Calculated properties

Neutral Sc on the Bi site in ScBiO<sub>2</sub>S (P-6m2) (30-atom simulation cell, with respect to the elemental phases) was studied in LAK (remark: doubtful: it includes the strain energy of another functional's geometry), where its ΔE<sub>f</sub> equals -6.11 eV.